{"compound": "TiVSi2", "space_group": "Pmmm, #47", "system": "neutral titanium vacancy (Vac_Ti), 32-atom host supercell, chemical potentials taken from the elemental phases", "method": "PET-MAD-S 1.6 (machine-learned potential)", "E_f [eV]": 2.17}
{"compound": "stishovite (silica)", "system": "(100) surface plane, 6.3-Å-thick slab", "method": "DFT (PBE)", "electron affinity χ [eV]": 4.17, "measured": "SiO2 (amorphous): electron affinity 0.9 eV (300 K, approximate)"}
{"compound": "ordered Cd0.5Zn0.5S (11-20) surface", "space_group": "P3m1, #156", "system": "7.9-Å-thick slab", "method": "WC", "valence band maximum below the vacuum level [eV]": 6.12}
{"compound": "YHfZrTi", "space_group": "Cm", "method": "PW91", "remark": "doubtful: it includes the strain energy of another functional's geometry", "ΔE_mix vs. Pmm2 YHfZr2 and Pmm2 YHfTi2 [meV/atom]": -1.131}
{"compound": "PdFeB2", "space_group": "Pmn2_1, #31", "method": "revPBE", "V/N [Å3/atom]": 9.2}
{"compound": "ScAlO3 (scandium aluminate)", "space_group": "R32, #155", "system": "substitutional nitrogen on the oxygen site (NO) (next to 2 Al and 2 Sc), 1/24 substitution", "method": "r2SCAN meta-GGA", "net spin magnetization integrated over the cell [μ_B]": 1, "maximum atom-resolved spin moment [μ_B]": 0.604}
{"compound": "CuPt-ordered InAs0.5Sb0.5 (11-20) surface", "system": "4.5-Å-thick slab", "method": "RPBE", "specific surface energy [J m-2]": 0.24}
{"compound": "Ag2Mg (001) surface", "space_group": "Immm, #71", "system": "13.3-Å-thick slab", "method": "PBE+SOC", "vacuum work function [eV]": 3.91}
{"compound": "FeNi3", "system": "(111)-oriented film, roughly 8 angstroms thick", "method": "revPBE", "vacuum work function [eV]": 4.62}
{"compound": "NiFe4 (010) surface", "space_group": "Fmmm, #69", "system": "7.8-Å-thick slab", "method": "EAM (force field)", "specific surface energy [J m-2]": 1.61}
{"compound": "B2CSe", "space_group": "R3m, #160", "system": "two-dimensional structure, 1-layer slab", "method": "LAK", "remark": "doubtful", "electron affinity χ [eV]": 2.86}
{"compound": "ZnCuS4", "space_group": "P2_1/c, #14", "method": "PET-OMat-S (machine-learned potential)", "θ_D from elastic constants [K]": 315.7}
{"compound": "ZrGeO4 (zirconium germanate)", "space_group": "I4_1/a, #88", "system": "(001) surface plane, 10.7-Å-thick slab", "method": "HSE06@PBE", "valence band maximum below the vacuum level [eV]": 8.82}
{"compound": "Ni3W2Si Laves phase", "system": "neutral nickel vacancy (VNi), supercell size: 36 atoms", "method": "DFT (PBE)", "electronic DOS in a window of about ±0.4 eV centered on the Fermi energy [states/eV per atom]": 0.959, "spin polarization around the Fermi energy [%]": -1.82, "maximum atom-resolved spin moment [μ_B]": 0.143}
{"compound": "IrRu (11-20) surface", "space_group": "P-6m2, #187", "system": "5.4-Å-thick slab", "method": "DFT (PBEsol)", "specific surface energy [J m-2]": 3.72}
{"compound": "AlBi2ScO6", "space_group": "R3, #146", "method": "DFT-LDA", "remark": "doubtful: it includes the strain energy of another functional's geometry", "ΔH_f [eV per atom]": -2.55}
{"compound": "Sn2CuAu", "space_group": "Pnnm, #58", "method": "MACE-MPA-0 (machine-learned potential)", "ΔH_f [eV per atom]": -0.11}
{"compound": "matteuccite (NaH3SO5)", "method": "MACE-MPA-0 (machine-learned potential)", "arithmetic mean of the Voigt and Reuss shear moduli [GPa]": 10.87, "Hill-averaged Young's modulus [GPa]": 28.01, "VRH Poisson's ratio": 0.289, "longitudinal acoustic velocity (polycrystalline average) [km s⁻¹]": 4.285, "isotropic aggregate V_S [km s⁻¹]": 2.335, "θ_D from elastic constants [K]": 343.5}
{"compound": "FeGa7Se8", "space_group": "Cm, #8", "system": "intermediate defect pair", "method": "DFT (PBEsol)", "remark": "doubtful: the moment doesn't fit the electron count, so bands are partly filled on this k-mesh", "calculated ε(lowest unoccupied) − ε(highest occupied) [eV]": 0.000}
{"compound": "Zr2TiSe6", "system": "sheet", "method": "DFT (PBE)", "unit-cell parameter a [Å]": 6.451, "vertical height h between the lowest and highest atoms [Å]": 3.131}
{"compound": "Ag (silver)", "system": "(0001)-oriented film, t ≈ 7 Å, outermost Ag atoms replaced with In", "method": "DFT (PBEsol)", "remark": "doubtful", "electronic DOS in a window of about ±0.2 eV centered on the Fermi energy [states/eV per atom]": 0.314}
{"compound": "Ti6CN5 (010) surface", "space_group": "C2/m, #12", "system": "13.6-Å-thick slab", "method": "r2SCAN meta-GGA", "vacuum work function [eV]": 2.94}
{"compound": "LiAlO2", "space_group": "P41212", "system": "(001) surface, 6.3 Å film", "method": "HSE06@PBE", "electron affinity χ [eV]": 2.20}
{"compound": "In (indium)", "space_group": "R-3m, #166", "system": "(10-11) surface plane, 5.8-Å-thick slab", "method": "PW91", "calculated band-gap energy [eV]": 0.00, "measured": "bulk In (phase not stated): band gap 0 eV (a metal, no gap)"}